Na-doped CdTe (F-43m, 4.5×10²⁰ cm⁻³, 3.12% of Cd sites substituted), periodic array of neutral dopants, at the undoped r2SCAN+rVV10 lattice, no spin-orbit coupling by TASK on r²SCAN geometries (remark: the same calculation in HSE06 missed its lab check) → calculated change in the band gap (undoped host with as many holes in jellium) 0.016 eV, rise of the absorption edge (undoped host with as many holes in jellium) 0.257 eV, optical effective mass (undoped host with as many holes in jellium) 0.622 m_e, unscreened plasma energy (undoped host with as many holes in jellium) 1.00 eV
Ta4N5 (space group No. 87), Pt-for-Ta substitution, rich limits set by the pure elements or spontaneous vacancies, ignoring other compounds by RPBE on r²SCAN geometries (remark: not checked against measurements) → solution energy (Ta-rich, Pt from bulk Pt) 4.98 eV, solution energy (N-rich, Pt from bulk Pt) 3.21 eV
bare Ir(111), surface Ir atom (bonded to H and 9 Ir; level with the adsorbate-free surface's top heavy atom; one of 3 alike) beside reacted SiH2(NMe2)2 (split into C4H12N2Si (on Ir) and 2 × H (on Ir)), coverage 0.98 per nm² by r²SCAN on r²SCAN+rVV10 geometries (remark: other products may be lower) → Bader charge of Ir (ground state) -0.06 e, Bader charge of Ir (with the core hole, counting its charge) -0.21 e
clean (100) surface of cubic TaN after uptake of 15.6 F atoms/nm², reaction HF(g) → F(surface) + 1/2 H2(g), 0.77 nm² cell by rev-vdW-DF2//r²SCAN+rVV10 (remark: not checked against measurements; a rebuilt layer, which a real surface needn't reach; r2SCAN+rVV10's magnetism here may be an artefact; the slab may be too thin; the starting surface has a lower form) → mean reaction energy (from zero up to this coverage) -1.62 eV
(100) LiF, ligand transfer F* + Al(C2H5)3 → C2H5* + AlF(C2H5)2, which hands C2H5 to a top Li atom (originally bonded to 5 F), 1.18 nm² cell by ωB97M-V//r²SCAN+rVV10 (remark: r2SCAN+rVV10 missed its lab check on barriers; a higher saddle may lie on the way; a lower path may exist; the saddle covers only part of the step) → activation barrier (from the adsorbed state) 2.30 eV, transition-state energy (relative to the separated reactants) 1.12 eV, reverse barrier (from an intermediate) 1.36 eV, overall barrier (largest rise from any state to a later one, desorption included) 2.76 eV
MoH2Cp2 adsorbed on Mo(110) precovered with 11.4 O per nm², 1.75 nm² cell by RPBE//rev-vdW-DF2 (remark: the same calculation in rev-vdW-DF2 missed its lab check on clean surfaces; an adsorbate's ring lies on the surface, and has nearly left its metal; an adsorbed state may be short-lived; it may split as it lands; the layer has a lower arrangement that the search missed) → change in adsorption energy from the clean surface (positive if weaker) 2.59 eV
amorphous 2:1:3 indium-gallium-zinc oxide, Zn atom (bonded to 4 O; 2.22 Å from the defect) at interstitial H (charge +1; as a hydroxyl; nearest metals Zn at 2.2 Å, Zn at 2.4 Å, Zn at 2.4 Å, Zn at 2.5 Å and Zn at 3.2 Å) by DFT (r2SCAN) (remark: not checked against measurements; a learned potential made the glass; includes a lasting rearrangement of the glass; without the cell's charged background, about 0.2 eV higher per unit of positive charge; with the core hole its sign may differ) → initial-state Zn 1s binding-energy shift (relative to its element's mean in the defect-free film) 0.22 eV, initial-state Zn 1s binding-energy shift (relative to the same atom without the defect) 0.15 eV
aqueous [Cu(HO2)(H2O2)(O2)(H2O)], square planar, triplet, ligand bound by 2 O and 1 OH, protonated at O ×2 and coordinated O; ligand, in any protonation state: peroxide by B3LYP-D4/C-PCM with no outer waters (remark: a ligand is largely a radical, so the oxidation state is only formal) → shortest bond length from Cu to the ligand's O 1.910 Å, longest bond length from Cu to the ligand's O 2.004 Å, bond length from Cu to the ligand's OH 2.094 Å, bond length from Cu to water 1.995 Å